Simulation summary

Calculations on NdIrP (space group I4_1md, tetragonal) with SevenNet-l3i5 (machine-learned potential) yield an energy of formation of -1.16 eV per atom.
Calculations on BaSbAs2 (space group C2/m, monoclinic) with DFT-PBEsol yield an energy of formation of -0.63 eV per atom.